HSE06 predicts that Li2MgZnH6 (R3) has a computed lowest direct bandgap of 3.827 eV.
MS2 gives RbKAuAs (P21/m) (-1.5% biaxial strain in the (010) plane) a computed lowest direct bandgap of 1.114 eV.
evGW0@r2SCAN predicts that zinc cadmium gallium oxide (ZnCdGa<sub>4</sub>O<sub>8</sub>) (C2/m) (under +1.2% shear between [001] and [010]) has a computed lowest direct bandgap of 2.982 eV.
HSE06 predicts that Hg3Zn4Se7 (I-4m2) has a computed lowest direct bandgap of 1.066 eV.